MgPb3S2Se2 (No. 160), germanium-for-lead substitution (next to 6 S), 1 in every 12 substituted | PBEsol | substitution energy 0.79 eV
LaPt3Sb (No. 107) | r²SCAN | density of states within about 0.2 eV of the Fermi level 0.502 states/eV per atom